According to r²SCAN ΔSCF on r²SCAN+rVV10 geometries, a surface Ga atom (bonded to 3 N, and to O of the adsorbate; level with the adsorbate-free surface's top heavy atom) beside intact adsorbed O2 on pristine GaN(10-10) (surface coverage 1.01 nm⁻²) (remark: its lab check passed, but had no case like this) has a Ga 2p3/2 BE shift from the substrate signal of 0.48 eV, a Ga 2p3/2 BE shift from the substrate line (initial-state part only) of 0.11 eV and a relaxation contribution to the Ga 2p3/2 chemical shift with respect to the substrate peak of 0.37 eV.
According to r²SCAN+rVV10, the band of the antisymmetric Hf-O stretch of O bonded to three Hf (mixed with the skeletal bend at Hf bonded to Cl and four O; Hf-O stretch of O bonded to two Hf; the 2nd highest in wavenumber of 3 such; one mode per cell) at the reacting site after the step O-H* + (O)2HfCl2* → (O)3HfCl* + HCl (earlier: HfCl4 binds at O-H and loses Cl as HCl, then the grafted group loses Cl as HCl to another O-H; one surface proton had also moved) on OH-terminated monoclinic HfO2(001) (7.6 bridging OH nm⁻²) (slab model with a cell area of 1.1 nm²) (remark: the product may have lower forms; less sure, as it couples to atoms that were held) has a share of the assigned vibration in the band of 40 %.
At the HSE06-D3(BJ) on r²SCAN+rVV10 geometries level, monolayer HfSe2 on a polar monolayer of CuBiP2Se6 (√3×√3 on 1×1 cells, rotated by 30°, the polar layer strained to fit, as the polar layer's dipole switches from away from HfSe2 to toward it) (remark: not checked against measurements; probably too large, from the D3 term) shows a (E_final − E_initial)/A of -1.83 meV/Å^2.
At the HSE06 on r²SCAN geometries level, a Ga atom (bonded to 4 O; 3.85 Å from the defect) at an O vacancy (charge +2; the missing O was bonded to 2 Ga and 1 Zn; nearest metals Ga at 2.1 Å, Ga at 2.5 Å, Zn at 2.6 Å, Ga at 2.9 Å and Ga at 3.3 Å) in a-GaZnO (Ga:Zn = 5:1) (remark: such values missed their lab check; a learned potential made the glass; includes a lasting rearrangement of the glass) shows a NQCC C_Q for Ga-71 of 27.2 MHz.
According to ωB97X-D3(BJ), gaseous Al(N(CH3)2)2(CH3S) has a dipole moment of 1.88 D.
At the r2SCAN level, an O atom (bonded to 4 Zn; 2.79 Å from the defect) at interstitial H (charge -1; as H on metal; nearest metals Zn at 1.7 Å, Ga at 1.7 Å, Zn at 2.7 Å, Zn at 3.0 Å and Zn at 3.1 Å) in amorphous Ga-Zn oxide (Ga:Zn = 1:2) (remark: such values missed their lab check; a learned potential made the glass; usually not the lowest form at this charge) shows a C_Q(¹⁷O) of -1.01 MHz and a quadrupolar asymmetry of 0.54.
According to HSE06 (partly with r²SCAN force constants) + T-matrix and Boltzmann transport, a N-on-O substitution in wurtzite ZnO (charge state +1, 2 unpaired electrons, free-carrier scattering neglected, defect concentration 1 × 10²⁰ cm⁻³, directionally averaged) (remark: the same calculation in r2SCAN missed its lab check on dopants that give free carriers; the defect's scattering is probably a little low; leaves out scattering by the defect's spin or reorientation; from a small supercell, whose images affect the defect strongly) has a phonon thermal conductivity at room temperature with defect-induced force-constant changes but no mass difference of 24.7 W/(m·K).
According to r²SCAN-D4/SMD//B3LYP-D4, Si–C bond cleavage by aqueous OH⁻ in the low-k organosilicate cluster model Si(OH)3-CH3 (1 explicit waters beyond the reactants, c(etchant) = 1 mol/L, associative) (remark: this method missed its lab check; the change with temperature is unreliable; B3LYP-D4 and ωB97M-V disagree, so the saddle may be misplaced; with so few waters the barrier may be far off) has a log10 of the per-bond transition state theory rate in s⁻¹ at 80 °C in 1 M etchant of -3.8.